Simulation summary

* crystalline Si3Ge (P-4m2) with 3.8×10²⁰ cm⁻³ of In impurities at 1.04% Si-site occupancy, ordered alloy, periodic array of neutral dopants, site beside 2 Si and 2 Ge, at the undoped r2SCAN lattice, site symmetry mm2, no spin-orbit coupling: TASK on r²SCAN geometries (remark: the same calculation in HSE06 missed its lab check; another form is close in energy, and other methods may prefer it) m*_opt along c (rigid-band model of the undoped host at the same hole density) 0.293 m_0, conductivity effective mass perpendicular to c for the undoped host with rigid bands at the same hole concentration 0.296 m_0
* V-doped 2H-MoS2 (P63/mmc, 12.5% of Mo sites substituted, 2.3×10²¹ cm⁻³), layered bulk, neutral dopants in a periodic supercell, undoped r2SCAN+rVV10 lattice parameters, without SOC: r²SCAN on r²SCAN+rVV10 geometries (remark: the same calculation in HSE06 missed its lab check) m*_opt along c (rigid-band model of the undoped host at the same hole density) 1.17 m_0, conductivity effective mass perpendicular to c for the undoped host with rigid bands at the same hole concentration 0.885 m_0